Relaxed structures from a DFT study of Ni on Al's site at the 1/2⟨110⟩ 60° dislocation in Al (Fm-3m)

They can include metastable forms and reference structures, such as a clean host or a free molecule. Learned potentials proposed many of the starting structures, and made any amorphous part.

The defect in the dipole's cell (Al629Ni), relaxed in PBEsol with the first 420 atoms held:
630
Lattice="43.3893 0 -0.7098 1.2841 27.7781 0.7352 0 0 8.5178" pbc="T T T"
Al 42.283 10.453 -0.291
Al 39.009 12.646 -0.262
Al 27.617 3.15 -0.191
Al 22.583 3.271 -0.233
Al 24.313 5.518 -0.17
Al 40.767 8.048 -0.192
Al 37.442 10.248 -0.186
Al 36.067 0.99 -0.058
Al 32.639 3.179 -0.118
Al 37.671 3.33 -0.068
Al 29.294 5.449 -0.14
Al 34.268 5.519 -0.109
Al 39.254 5.678 -0.104
Al 26.018 7.792 -0.125
Al 30.944 7.769 -0.119
Al 21.109 7.94 -0.125
Al 35.867 7.873 -0.133
Al 41.154 1.187 -0.003
Al 42.734 3.523 -0.03
Al 2.209 8.272 0.344
Al 3.698 10.674 0.251
Al 0.896 5.864 0.652
Al 2.873 1.386 0.794
Al 4.491 3.717 0.83
Al 39.265 24.295 0.781
Al 44.328 24.488 0.819
Al 40.845 26.63 0.753
Al 41.233 19.77 0.943
Al 42.745 22.14 0.854
Al 8.019 1.49 0.991
Al 42.991 15.171 1.014
Al 39.718 17.365 1.043
Al 18.273 1.177 1.109
Al 13.153 1.408 1.09
Al 9.747 3.768 1.118
Al 6.125 5.994 1.135
Al 41.42 12.756 1.096
Al 38.171 14.949 1.142
Al 25.104 3.194 1.203
Al 20.053 3.373 1.179
Al 14.944 3.61 1.175
Al 21.814 5.596 1.242
Al 43.195 8.152 1.166
Al 39.868 10.345 1.187
Al 36.594 12.546 1.214
Al 33.527 0.907 1.316
Al 30.129 3.143 1.265
Al 35.153 3.246 1.332
Al 26.805 5.466 1.262
Al 31.78 5.468 1.298
Al 36.758 5.592 1.316
Al 16.768 5.804 1.251
Al 41.759 5.77 1.322
Al 11.492 6.012 1.274
Al 28.48 7.762 1.299
Al 33.406 7.808 1.298
Al 23.559 7.853 1.292
Al 18.676 8.045 1.302
Al 38.322 7.954 1.264
Al 13.914 8.303 1.338
Al 35.008 10.167 1.269
Al 38.609 1.086 1.392
Al 40.196 3.424 1.367
Al 9.278 8.399 1.398
Al 15.6 10.571 1.396
Al 17.28 12.84 1.433
Al 10.841 10.766 1.463
Al 12.485 13.056 1.479
Al 14.131 15.335 1.505
Al 9.285 15.421 1.545
Al 2.543 26.828 1.519
Al 4.59 8.361 1.597
Al 6.091 10.733 1.584
Al 7.673 13.087 1.55
Al 4.438 15.35 1.617
Al 1.169 17.57 1.647
Al 6.042 17.709 1.586
Al 10.927 17.733 1.557
Al 2.744 19.945 1.594
Al 12.593 20.028 1.586
Al 7.667 20.05 1.58
Al 4.342 22.299 1.57
Al 14.298 22.302 1.631
Al 9.317 22.37 1.6
Al 5.97 24.639 1.578
Al 7.621 26.969 1.622
Al 2.851 12.971 1.67
Al 16.026 24.549 1.694
Al 10.992 24.67 1.651
Al 12.698 26.944 1.728
Al 1.298 10.569 1.763
Al 17.784 26.762 1.766
Al 1.9 3.621 2.147
Al 38.295 26.529 2.14
Al 0.314 1.288 2.159
Al 3.465 5.945 2.217
Al 41.802 24.394 2.223
Al 43.389 26.731 2.198
Al 5.437 1.463 2.298
Al 43.678 19.864 2.326
Al 40.24 22.048 2.268
Al 7.12 3.751 2.441
Al 43.83 12.869 2.449
Al 42.132 17.473 2.403
Al 38.805 19.665 2.425
Al 15.714 1.298 2.523
Al 10.59 1.477 2.476
Al 42.283 10.453 2.548
Al 40.58 15.061 2.495
Al 27.617 3.15 2.649
Al 22.583 3.271 2.606
Al 17.508 3.488 2.596
Al 12.357 3.721 2.583
Al 40.767 8.048 2.648
Al 39.009 12.646 2.577
Al 32.639 3.179 2.722
Al 29.294 5.449 2.7
Al 24.312 5.518 2.669
Al 34.268 5.519 2.73
Al 19.304 5.694 2.663
Al 39.254 5.678 2.736
Al 14.176 5.92 2.684
Al 8.78 6.023 2.666
Al 26.018 7.792 2.714
Al 30.943 7.769 2.72
Al 21.109 7.94 2.714
Al 35.867 7.873 2.706
Al 16.274 8.166 2.736
Al 37.442 10.248 2.653
Al 36.067 0.99 2.781
Al 41.154 1.187 2.837
Al 37.671 3.33 2.771
Al 42.734 3.523 2.809
Al 11.592 8.408 2.785
Al 17.988 10.436 2.791
Al 13.221 10.698 2.846
Al 6.946 8.365 2.88
Al 8.466 10.761 2.934
Al 14.886 12.964 2.875
Al 10.078 13.096 2.929
Al 11.711 15.399 2.942
Al 5.264 13.044 3.023
Al 6.861 15.402 2.995
Al 3.602 17.651 3.031
Al 8.484 17.739 2.988
Al 13.367 17.689 2.969
Al 5.204 20.01 3.003
Al 15.051 19.967 3.008
Al 10.131 20.057 3.002
Al 1.852 22.226 2.984
Al 6.83 22.35 3.002
Al 11.806 22.353 3.037
Al 3.457 24.572 2.968
Al 8.481 24.676 3.034
Al 5.082 26.911 2.983
Al 3.698 10.674 3.091
Al 2.017 15.271 3.087
Al 13.506 24.626 3.097
Al 10.161 26.978 3.105
Al 2.209 8.272 3.184
Al 15.237 26.868 3.173
Al 0.896 5.864 3.491
Al 2.873 1.386 3.633
Al 39.265 24.295 3.62
Al 40.845 26.63 3.592
Al 4.491 3.717 3.669
Al 42.745 22.14 3.694
Al 44.328 24.488 3.658
Al 8.019 1.49 3.83
Al 41.233 19.77 3.782
Al 18.273 1.177 3.948
Al 13.153 1.408 3.929
Al 41.42 12.756 3.935
Al 42.991 15.171 3.853
Al 39.718 17.365 3.882
Al 25.104 3.194 4.042
Al 20.053 3.373 4.018
Al 14.944 3.61 4.014
Al 9.747 3.768 3.958
Al 6.125 5.994 3.974
Al 43.195 8.152 4.005
Al 39.868 10.345 4.027
Al 38.171 14.949 3.981
Al 30.129 3.143 4.105
Al 26.805 5.466 4.102
Al 31.78 5.468 4.137
Al 21.814 5.596 4.082
Al 16.768 5.804 4.09
Al 11.492 6.012 4.114
Al 28.48 7.762 4.138
Al 33.406 7.808 4.137
Al 23.559 7.853 4.131
Al 18.676 8.045 4.142
Al 38.322 7.954 4.104
Al 35.008 10.167 4.108
Al 36.594 12.546 4.053
Al 33.527 0.907 4.155
Al 38.609 1.086 4.231
Al 35.153 3.246 4.171
Al 40.196 3.424 4.206
Al 36.758 5.592 4.155
Al 41.759 5.77 4.161
Al 13.914 8.303 4.177
Al 9.278 8.399 4.238
Al 15.6 10.571 4.235
Al 10.841 10.766 4.302
Al 17.28 12.84 4.272
Al 12.485 13.056 4.318
Al 14.131 15.335 4.344
Al 4.59 8.361 4.436
Al 6.091 10.733 4.423
Al 7.673 13.087 4.389
Al 9.285 15.421 4.384
Al 6.042 17.709 4.425
Al 10.927 17.733 4.397
Al 2.744 19.945 4.433
Al 12.593 20.028 4.425
Al 7.667 20.05 4.419
Al 4.342 22.299 4.409
Al 9.317 22.37 4.44
Al 5.97 24.639 4.417
Al 2.543 26.828 4.358
Al 2.851 12.971 4.509
Al 4.438 15.35 4.456
Al 1.169 17.57 4.487
Al 14.298 22.302 4.47
Al 16.026 24.549 4.533
Al 10.992 24.67 4.49
Al 7.621 26.969 4.461
Al 1.298 10.569 4.602
Al 17.784 26.762 4.605
Al 12.698 26.944 4.567
Al 0.314 1.288 4.998
Al 1.9 3.621 4.986
Al 38.295 26.529 4.98
Al 43.389 26.731 5.037
Al 5.437 1.463 5.137
Al 3.465 5.945 5.056
Al 40.24 22.048 5.107
Al 41.802 24.394 5.062
Al 42.132 17.473 5.243
Al 43.678 19.864 5.165
Al 10.59 1.477 5.316
Al 7.12 3.751 5.281
Al 43.83 12.869 5.289
Al 40.58 15.061 5.334
Al 38.805 19.665 5.265
Al 15.714 1.298 5.362
Al 22.583 3.271 5.445
Al 17.508 3.488 5.436
Al 12.357 3.721 5.422
Al 42.283 10.453 5.387
Al 39.009 12.646 5.417
Al 27.617 3.15 5.488
Al 29.294 5.449 5.539
Al 24.312 5.518 5.508
Al 19.304 5.694 5.502
Al 14.176 5.92 5.523
Al 8.78 6.023 5.506
Al 35.867 7.873 5.545
Al 40.767 8.048 5.487
Al 37.442 10.248 5.493
Al 36.067 0.99 5.62
Al 32.639 3.179 5.561
Al 37.671 3.33 5.61
Al 42.734 3.523 5.648
Al 34.268 5.519 5.57
Al 39.254 5.678 5.575
Al 26.018 7.792 5.553
Al 30.944 7.769 5.56
Al 21.109 7.94 5.553
Al 16.274 8.166 5.576
Al 11.592 8.408 5.624
Al 17.988 10.436 5.63
Al 41.154 1.187 5.676
Al 6.946 8.365 5.72
Al 13.221 10.698 5.685
Al 14.886 12.964 5.714
Al 8.466 10.761 5.773
Al 10.078 13.096 5.768
Al 6.861 15.402 5.835
Al 11.711 15.399 5.781
Al 8.484 17.739 5.827
Al 13.367 17.689 5.809
Al 5.204 20.01 5.842
Al 15.051 19.967 5.847
Al 10.131 20.057 5.841
Al 1.852 22.226 5.823
Al 6.83 22.35 5.841
Al 3.457 24.572 5.807
Al 5.082 26.911 5.823
Al 3.698 10.674 5.93
Al 5.264 13.044 5.863
Al 2.017 15.271 5.926
Al 3.602 17.651 5.871
Al 11.806 22.353 5.877
Al 13.506 24.626 5.936
Al 8.481 24.676 5.873
Al 10.161 26.978 5.945
Al 2.209 8.272 6.023
Al 15.237 26.868 6.012
Al 0.896 5.864 6.33
Al 40.845 26.63 6.432
Al 2.873 1.386 6.472
Al 4.491 3.717 6.508
Al 42.745 22.14 6.533
Al 39.265 24.295 6.459
Al 44.328 24.488 6.497
Al 41.233 19.77 6.622
Al 8.019 1.49 6.669
Al 42.991 15.171 6.692
Al 39.718 17.365 6.722
Al 18.273 1.177 6.787
Al 13.153 1.408 6.769
Al 9.747 3.768 6.797
Al 6.125 5.994 6.814
Al 43.195 8.152 6.845
Al 41.42 12.756 6.775
Al 38.171 14.949 6.82
Al 30.129 3.143 6.944
Al 25.104 3.194 6.882
Al 20.053 3.373 6.858
Al 14.944 3.61 6.853
Al 26.805 5.466 6.941
Al 21.814 5.596 6.921
Al 16.768 5.804 6.929
Al 38.322 7.954 6.943
Al 35.008 10.167 6.948
Al 39.868 10.345 6.866
Al 36.594 12.546 6.893
Al 33.527 0.907 6.995
Al 35.153 3.246 7.01
Al 40.196 3.424 7.046
Al 31.78 5.468 6.976
Al 36.758 5.592 6.995
Al 41.759 5.77 7
Al 11.493 6.012 6.953
Al 28.48 7.762 6.977
Al 33.406 7.808 6.976
Al 23.559 7.853 6.971
Al 18.676 8.045 6.981
Al 13.914 8.303 7.016
Al 38.609 1.086 7.071
Al 9.278 8.399 7.077
Al 15.6 10.571 7.074
Al 10.841 10.766 7.142
Al 17.28 12.84 7.112
Al 7.673 13.087 7.228
Al 12.485 13.056 7.157
Al 14.131 15.335 7.183
Al 9.285 15.421 7.223
Al 10.927 17.733 7.236
Al 4.342 22.299 7.248
Al 2.543 26.828 7.197
Al 4.59 8.361 7.275
Al 6.091 10.733 7.262
Al 2.851 12.971 7.348
Al 4.438 15.35 7.295
Al 1.169 17.57 7.326
Al 6.042 17.709 7.265
Al 2.744 19.945 7.273
Al 12.593 20.028 7.264
Al 7.667 20.05 7.258
Al 14.298 22.302 7.31
Al 9.317 22.37 7.279
Al 5.97 24.639 7.256
Al 10.992 24.67 7.33
Al 7.621 26.969 7.301
Al 1.298 10.569 7.442
Al 16.026 24.549 7.372
Al 17.784 26.762 7.445
Al 12.698 26.944 7.406
Al 0.314 1.288 7.838
Al 1.9 3.621 7.826
Al 38.295 26.529 7.819
Al 3.465 5.945 7.895
Al 40.24 22.048 7.947
Al 41.802 24.394 7.901
Al 43.389 26.731 7.876
Al 5.437 1.463 7.977
Al 43.678 19.864 8.005
Al 7.12 3.751 8.12
Al 43.83 12.869 8.128
Al 42.132 17.473 8.082
Al 38.805 19.665 8.104
Al 15.714 1.298 8.202
Al 10.59 1.477 8.155
Al 40.58 15.061 8.174
Al 17.508 3.488 8.275
Al 12.357 3.721 8.262
Al 19.304 5.694 8.341
Al 8.78 6.023 8.345
Al 14.176 5.92 8.362
Al 16.274 8.166 8.415
Al 11.592 8.408 8.464
Al 17.988 10.436 8.47
Al 13.221 10.698 8.524
Al 6.946 8.365 8.559
Al 8.466 10.761 8.613
Al 14.886 12.964 8.553
Al 10.078 13.096 8.607
Al 11.711 15.399 8.621
Al 13.367 17.689 8.648
Al 3.457 24.572 8.647
Al 5.264 13.044 8.702
Al 6.861 15.402 8.674
Al 3.602 17.651 8.71
Al 8.484 17.739 8.667
Al 5.204 20.01 8.681
Al 15.051 19.967 8.687
Al 10.131 20.057 8.68
Al 1.852 22.226 8.663
Al 6.83 22.35 8.681
Al 11.806 22.353 8.716
Al 8.481 24.676 8.713
Al 5.082 26.911 8.662
Al 2.017 15.271 8.766
Al 13.506 24.626 8.776
Al 10.161 26.978 8.784
Al 15.237 26.868 8.852
Al 25.915 0.87 -0.263
Al 20.83 1.058 -0.304
Al 30.982 0.846 -0.155
Al 34.173 12.47 -0.157
Al 27.683 10.086 -0.099
Al 32.569 10.111 -0.125
Al 22.813 10.216 -0.081
Al 29.325 12.399 -0.089
Al 30.943 14.732 -0.093
Al 24.487 12.494 -0.047
Al 28.832 24.009 0.342
Al 23.666 24.211 0.292
Al 32.492 21.825 0.374
Al 25.469 26.391 0.377
Al 30.574 26.31 0.485
Al 34.119 24.102 0.651
Al 35.736 26.433 0.672
Al 37.714 21.954 0.816
Al 23.382 0.941 1.132
Al 36.388 19.551 1.109
Al 28.445 0.834 1.201
Al 34.904 17.153 1.207
Al 25.243 10.133 1.33
Al 30.126 10.083 1.311
Al 31.748 12.421 1.304
Al 33.346 14.78 1.274
Al 30.118 17.083 1.335
Al 20.392 10.317 1.352
Al 26.901 12.423 1.351
Al 22.073 12.592 1.39
Al 28.535 14.73 1.356
Al 23.727 14.86 1.422
Al 31.605 19.455 1.396
Al 18.945 15.119 1.468
Al 25.387 17.109 1.46
Al 20.639 17.398 1.506
Al 15.805 17.613 1.541
Al 27.025 19.337 1.507
Al 22.394 19.67 1.545
Al 17.514 19.881 1.586
Al 29.803 21.771 1.635
Al 24.442 21.879 1.607
Al 19.305 22.125 1.64
Al 26.263 24.053 1.725
Al 21.104 24.335 1.705
Al 28.016 26.324 1.831
Al 22.902 26.52 1.781
Al 31.48 24.052 1.889
Al 33.165 26.352 2.016
Al 35.146 21.871 2.111
Al 36.709 24.197 2.16
Al 20.83 1.058 2.535
Al 37.309 17.253 2.535
Al 25.912 0.865 2.576
Al 35.759 14.851 2.627
Al 30.984 0.846 2.683
Al 27.684 10.091 2.741
Al 32.569 10.111 2.713
Al 34.174 12.471 2.681
Al 30.935 14.746 2.743
Al 32.499 17.092 2.706
Al 33.983 19.46 2.689
Al 22.811 10.211 2.759
Al 29.324 12.406 2.75
Al 24.481 12.486 2.792
Al 19.674 12.714 2.831
Al 26.131 14.754 2.817
Al 27.772 17.03 2.835
Al 21.337 14.992 2.867
Al 16.546 15.239 2.908
Al 23.017 17.264 2.904
Al 18.232 17.513 2.947
Al 29.303 19.411 2.908
Al 24.733 19.516 2.965
Al 19.969 19.78 2.995
Al 27.098 21.735 3.036
Al 21.844 22.018 3.05
Al 16.796 22.223 3.058
Al 23.672 24.2 3.126
Al 18.557 24.448 3.122
Al 32.482 21.822 3.212
Al 28.844 24.016 3.182
Al 25.47 26.38 3.223
Al 20.339 26.646 3.192
Al 30.58 26.31 3.324
Al 34.116 24.1 3.49
Al 35.732 26.431 3.51
Al 37.714 21.952 3.655
Al 36.386 19.55 3.946
Al 28.445 0.833 4.041
Al 23.381 0.941 3.971
Al 34.903 17.151 4.04
Al 30.125 10.082 4.15
Al 31.749 12.421 4.139
Al 33.346 14.779 4.111
Al 25.243 10.131 4.169
Al 20.391 10.317 4.192
Al 26.901 12.418 4.197
Al 22.072 12.591 4.232
Al 28.538 14.717 4.212
Al 30.125 17.069 4.215
Al 23.726 14.856 4.264
Al 18.945 15.119 4.308
Al 25.387 17.1 4.279
Al 31.625 19.452 4.269
Al 20.639 17.399 4.352
Al 15.804 17.613 4.381
Al 27.021 19.337 4.373
Al 22.384 19.672 4.418
Al 17.514 19.881 4.424
Al 29.803 21.771 4.488
Al 24.425 21.89 4.463
Al 19.307 22.125 4.476
Al 21.102 24.337 4.541
Al 26.273 24.034 4.586
Al 22.903 26.522 4.615
Al 31.475 24.047 4.731
Al 28.017 26.321 4.671
Al 35.152 21.872 4.947
Al 33.162 26.35 4.854
Al 36.713 24.198 4.998
Al 25.915 0.87 5.417
Al 20.83 1.057 5.374
Al 37.309 17.253 5.373
Al 30.98 0.843 5.522
Al 34.174 12.47 5.52
Al 35.76 14.852 5.467
Al 32.517 17.085 5.548
Al 34.002 19.456 5.532
Al 27.683 10.085 5.582
Al 32.57 10.111 5.552
Al 22.813 10.214 5.599
Al 29.324 12.396 5.594
Al 24.486 12.489 5.633
Al 30.943 14.729 5.587
Al 19.676 12.717 5.671
Al 26.133 14.784 5.663
Al 21.342 15.001 5.708
Al 16.544 15.237 5.746
Al 27.767 17.08 5.705
Al 23.047 17.284 5.745
Al 18.228 17.511 5.788
Al 29.237 19.45 5.807
Al 24.816 19.565 5.85
Al 19.959 19.779 5.839
Al 27.074 21.609 5.93
Al 21.823 22.029 5.889
Al 16.796 22.223 5.897
Al 32.517 21.824 6.047
Al 28.82 23.997 6.023
Al 23.663 24.218 5.961
Al 18.557 24.448 5.96
Al 20.339 26.647 6.031
Al 25.473 26.386 6.062
Al 30.568 26.306 6.16
Al 34.128 24.107 6.327
Al 35.738 26.434 6.349
Al 37.715 21.954 6.495
Al 23.379 0.945 6.811
Al 36.393 19.551 6.787
Al 28.444 0.832 6.881
Al 34.908 17.15 6.884
Al 25.245 10.132 7.007
Al 30.128 10.078 6.99
Al 20.392 10.319 7.031
Al 26.902 12.431 7.034
Al 31.75 12.419 6.982
Al 28.534 14.741 7.049
Al 33.351 14.776 6.953
Al 30.159 17.047 7.034
Al 22.076 12.6 7.071
Al 23.736 14.876 7.102
Al 18.946 15.122 7.147
Al 25.423 17.188 7.126
Ni 27.025 19.229 7.1
Al 31.614 19.452 7.094
Al 20.648 17.4 7.188
Al 15.802 17.612 7.219
Al 22.4 19.677 7.242
Al 17.51 19.882 7.265
Al 29.909 21.826 7.327
Al 24.356 21.926 7.301
Al 19.304 22.127 7.317
Al 26.267 24.019 7.408
Al 21.098 24.341 7.382
Al 28.012 26.318 7.51
Al 22.902 26.521 7.457
Al 31.515 24.079 7.571
Al 33.176 26.362 7.695
Al 35.144 21.872 7.788
Al 36.709 24.197 7.838
Al 37.31 17.252 8.213
Al 35.761 14.852 8.307
Al 32.516 17.087 8.388
Al 33.993 19.461 8.369
Al 19.676 12.717 8.509
Al 26.134 14.799 8.49
Al 21.341 15.001 8.544
Al 27.758 17.117 8.472
Al 29.207 19.469 8.507
Al 16.544 15.237 8.586
Al 23.046 17.283 8.579
Al 18.228 17.51 8.624
Al 24.842 19.545 8.568
Al 19.96 19.779 8.673
Al 27.081 21.645 8.651
Al 21.825 22.027 8.733
Al 16.796 22.223 8.737
Al 18.557 24.447 8.8
Al 20.339 26.646 8.872
